DFT results

Formula; Symmetry; Theory; Mean clamped-ion dielectric constant; Directionally averaged long-wavelength refractive index
Mg2BiAsO6; Cmcm, No. 63; r2SCAN+D4; 3.452; 1.858